Computed values

formula, symmetry, case, method, result
Sn3Ge3S3Te2Se, "Cm, monoclinic", -, CAM-B3LYP, calculated band gap 2.84 eV
MgPtPd2, P4/mmm, -2% biaxial strain in the (001) plane, vdW-DF-cx, volume 14.9 Å³/atom
SOBr2, P21/m, -, SevenNet-l3i5+D3(BJ) (machine-learned potential), bulk modulus 12 GPa
CaMgO2, Pmmn, -, r2SCAN+D3(BJ)-ATM, volume 11.5 Å³/atom
Na2TaBiO6, R3, -0.8% biaxial strain in the (0001) plane, HSE06 hybrid DFT, calculated smallest direct gap 3.148 eV
Ta2NbV3AsP5, "Cm, monoclinic", -, r2SCAN meta-GGA, mean distance from Nb to its 6 nearest neighbours 2.537 Å; mean distance from V to its 6 nearest neighbours 2.440 Å
La2Ag2O5, "C2/m, monoclinic", at 4 GPa, HSE12s, density of states within about 0.2 eV of the Fermi level 0.191 states/eV per atom
WAl2, Cmcm, -, HSE06 hybrid DFT, density of states within about 0.2 eV of the Fermi level 0.171 states/eV per atom